We ran rVV10 on monoclinic TiV2SnS8 [No. 10] and found that its B0 is 43 GPa.
We ran vdW-DF on CoPdSn2 [P-3m1] and found that its B0 is 90 GPa.
When Ti8Fe3Ag [P4/mmm] is calculated with PBEsol, the B0 is 151 GPa.
We ran PET-MAD-S 1.6 (machine-learned potential) on tetragonal Ir4ZnGa3 [No. 123] and found that its B0 is 216 GPa.
We ran PET-OMat-S (machine-learned potential) on tetragonal Zr3Au5 [No. 123] and found that its B0 is 136 GPa.
We ran PBEsol on cubic LiScNiSi [No. 216] and found that its B0 is 120 GPa.
When cubic Re3Ir [No. 221] is calculated with BEEF-vdW, the B0 is 364 GPa.
We ran PET-MAD-S 1.6 (machine-learned potential) on orthorhombic Sn2GeSi5 [No. 44] and found that its B0 is 69 GPa.
When rhombohedral CdTe [No. 160] is calculated with PET-OMat-S (machine-learned potential), the B0 is 33 GPa. In experiments on CdTe (zincblende, F-43m), the bulk modulus is 42 GPa.
We ran SevenNet-0 (machine-learned potential) on tetragonal Y4CGa2 [No. 139] (remark: doubtful: it relaxed to a cell whose proportions differ from the given one's by over 8%) and found that its B0 is 59 GPa.
When tetragonal FePdP [No. 129] is calculated with rVV10, the B0 is 159 GPa.
When Li2Ba2AsBi [P-6m2] is calculated with PET-OMat-S (machine-learned potential), the B0 is 30 GPa.